Calculated properties

HSE06 hybrid DFT gives MgCd3Se4 (P-43m) (in the unit cell of MgCd3S4) a calculated band-gap energy of 2.43 eV. GW (G₀W₀@PBE) predicts that B3 aluminum arsenide (6 GPa) has a calculated band-gap energy of 1.93 eV. In experiments on AlAs (F-43m) at ambient pressure, the band gap is 2.17 eV (298 K). HSE06 hybrid DFT predicts that YNi2In (R-3m) has a calculated band-gap energy of 0.00 eV. HISS predicts that Ga4CO4 (I-4) has a calculated band-gap energy of 4.36 eV. HSE06 hybrid DFT predicts that MgCdO2 (Pmmn) (in the unit cell of MgZnO2) has a calculated band-gap energy of 3.22 eV. evGW@r2SCAN gives Rb3AuC4N4 (R3c) a calculated band-gap energy of 7.57 eV. HSE06 hybrid DFT gives Ta3Rh5 (Cmmm) (+0.8% (001) biaxial strain) a calculated band-gap energy of 0.00 eV. HSE06 hybrid DFT predicts that AuGaSe2 (I-42d) (in the unit cell of AgGaSe2) has a calculated band-gap energy of 0.22 eV. DD-r2SCANH gives K4OBrI (I4mm) a calculated band-gap energy of 3.99 eV. vdW-DF-cx predicts that TaPd2 (Immm) ((100) biaxial strain, ε∥ = -2.25%, ε⊥ = 0) has a calculated band-gap energy of 0.00 eV. DD-RSH-CAM predicts that HgGeF6 (R-3) has a calculated band-gap energy of 8.63 eV. CAM-B3LYP predicts that Rb2SeO2F4 (I4/mmm) has a calculated band-gap energy of 8.42 eV.